DFT results

rhombohedral SbCr2AlO6 (R3, no. 146) by HSE06 → bulk modulus 203 GPa
BaSrScFeO6 (F-43m), on the lattice of BaSrScTiO6 by HSE06 → bulk modulus 113 GPa
Ba2WAlO6 (Fm-3m) by GGA-PBEsol → bulk modulus 181 GPa
tetragonal Ta-Mo compound Ta5Mo3 (P4/mmm, no. 123) by PET-OMat-S (machine-learned potential) → bulk modulus 212 GPa
BaCuSi2 (Cmcm) by GGA-PBEsol → bulk modulus 71 GPa
triclinic Ba-In compound BaIn (P-1, no. 2) by SevenNet-0 (machine-learned potential) → bulk modulus 25 GPa
Mo6SnSi (P4/mmm) by PET-OMAD-S (machine-learned potential) → bulk modulus 223 GPa
Au2Pb5 (R-3m) by r²SCAN → bulk modulus 53 GPa